Simulation summary

Crystal; Symmetry; Theory; Plasma frequency ωp [eV]; √⟨v_F²⟩ [×10⁵ m/s]; Bulk resistivity × electron mean free path [×10⁻¹⁶ Ω m²]; Minimum plasma frequency [eV]; Maximum plasma frequency [eV]; ρλ product along the best axis [×10⁻¹⁶ Ω m²]
Pt2Ni3Sc4; C2/m; r²SCAN; 3.86; 3.90; 13.7; 3.21; 4.63; 9.87